| Compound | Case | Functional | Remark | Result |
|---|---|---|---|---|
| O vacancy with 2 added H atoms near the amorphous SiO2/amorphous InGaZnO4 interface | 0.8 Å into the amorphous InGaZnO4 from interface 1 | r²SCAN | one site in one model; a lower structure may be missing; the passivant doesn't stay bonded at the defect; binding against interstitial H probably comes from the glass's unlike sites, not an attraction; includes a wider rearrangement of the stack; an unsure charge correction; its depth differs with its charge; not checked against measurements | binding energy (positive if bound) relative to 2 separate atoms of interstitial H 4.1 Å into the amorphous SiO2, Fermi level at mid-gap of amorphous InGaZnO4 2.21 eV |
| an O vacancy with added 2 H near the interface of SiO2 on the polar faces of 4H-SiC | 0.9 Å into the amorphous SiO2 from interface 1, the Si face, (0001), of 4H-SiC against SiO2 | HSE06 | one site in one model; not checked against measurements | binding energy (positive if bound) relative to 2 separate atoms of interstitial H 4.1 Å into the amorphous SiO2 (Fermi level at mid-gap of 4H-SiC) 2.22 eV; binding energy (positive if bound) relative to 2 separate atoms of interstitial H 4.1 Å into the amorphous SiO2 (Fermi level at the CBM of 4H-SiC) 2.34 eV |